First-principles data

We ran PET-OMat-S (machine-learned potential) on Zn substituting for Co in LaRh2CoB (P2/m) (1 in 6) and found that its substitution energy is 0.03 eV.
When La4Pt3AuGe8 (Cm) is calculated with r²SCAN, the energy of mixing from LaPtGe2 and LaAuGe2 in the Cmcm structure is -3.134 meV/atom.
When a FeMn2(0 0 1) slab (C2/m, No. 12) (11.2 Å film) is calculated with GGA-PBEsol, the work function is 4.96 eV.
When neutral hydrogen in an interstitial position in AgAuPt2Sc4 (R-3m, No. 166) (32-atom cell) is calculated with r2SCAN+SOC, the density of states within about 0.4 eV of the Fermi level is 0.616 states/eV per atom.
When As2Ni5 (Ibam, No. 72) is calculated with SevenNet-0 (machine-learned potential), the lowest optical phonon at the zone centre (negative if imaginary) is -30.59 cm⁻¹.
When CrF5Mn (C2/c, No. 15) is calculated with r2SCAN+rVV10, the largest spin moment on one atom is 4.333 μB.
We ran GGA-PBEsol on I substituting for S (site 4 of 4) in RbIn5S8 (C2/m) (1 in 16) and found that its substitution energy is 0.72 eV.
We ran r²SCAN on neutral antisite zirconium on the indium sublattice in InPdZr6 (Pm-3, No. 200) (32-atom cell, from the pure elements) and found that its defect formation energy is 1.65 eV.